Calculations on initially bare GaN(10-10), after adsorbing 2.0 HF per nm² (0.99 nm² cell) with r2SCAN+rVV10 (remark: from a provisional projection) yield an average ICOHP of the F-Ga bonds for added F coordinated to 1 Ga of -6.88 eV and an average covalent bond order ICOBI between F and Ga for newly added F bonded to 1 Ga of 0.63.
With r2SCAN+rVV10, we obtain for a rearranged form of amorphous InGaZnO4 with OH, after replacing 0.9 OH per nm² by F (1.16 nm² cell) (remark: from a provisional projection; one patch of a glass that a learned potential made) an average ICOHP of the F-Ga bonds for added F coordinated to 1 Ga of -6.61 eV and an average covalent bond order ICOBI between F and Ga for newly added F bonded to 1 Ga of 0.61.